Simulation summary

* BeZn2CdS4 (P-42m): HSEsol calculated smallest valence-to-conduction band gap at the same k-point 3.188 eV